At the ωB97M-V//ωB97X-D3(BJ) level, gaseous PdS (name: palladium monosulfide) shows a ΔE_relax (cation, neutral geometry → cation geometry) of -0.01 eV and an energy of the optimised anion relative to the vertically formed anion of -0.03 eV.

According to PBE0-D3(BJ)//ωB97X-D3(BJ), the reactant complex of the gas-phase ligand exchange WOCl4 + Al(N(CH3)2)3 → WO(N(CH3)2)Cl3 + Al(N(CH3)2)2Cl (S = 0) (remark: not checked against measurements) has an enthalpy at 298 K with respect to the infinitely separated reactants of -110.1 kJ mol⁻¹.

At the binary-encounter-Bethe (BEB) theory on Hartree-Fock orbitals with an ωB97M-V threshold level, gaseous AlMe(iPr) (name: isopropyl(methyl)aluminium) (remark: not checked against measurements) shows a total electron ionization (EI) cross-section maximum of 15.0 Å² and a position of the maximum in the electron ionisation cross-section of 66 eV.

At the ωB97X-D3(BJ) level, the product complex of the gas-phase ligand exchange TiI4 + Al(N(CH3)2)3 → Ti(N(CH3)2)I3 + Al(N(CH3)2)2I (S = 0) shows an Al-I internuclear distance for the bond formed in going from reactants to products of 2.50 Å and a Mayer bond order for the aluminum–iodine bond established in the course of the reaction of 1.14.